DFT results

r²SCAN run on Ti2Mo (P-3m1) finished: largest local moment = 0.37 Bohr magnetons, μ_0M_s = 0.00 T, magnitude of the spin polarization at the Fermi level = 0.0 %, energy by which FM order is favored over the best competing order = -6 meV per magnetic atom
r²SCAN run on YCd2 (P6/mmm) (remark: the magnetic order is undecided) finished: largest local moment = 0.12 Bohr magnetons, μ_0M_s = 0.03 T, magnitude of the spin polarization at the Fermi level = 25 %, energy by which FM order is favored over the best competing order = 3 meV per magnetic atom
r²SCAN run on Th2TcN3 (Immm) (remark: the magnetic order is undecided) finished: largest local moment = 0.23 Bohr magnetons, μ_0M_s = 0.00 T, magnitude of the spin polarization at the Fermi level = 0.0 %, energy by which FM order is favored over the best competing order = -4 meV per magnetic atom
r²SCAN run on Rb2IrAs2 (Amm2) finished: largest local moment = 0.37 Bohr magnetons, μ_0M_s = 0.00 T, energy by which FM order is favored over the best competing order = -6 meV per magnetic atom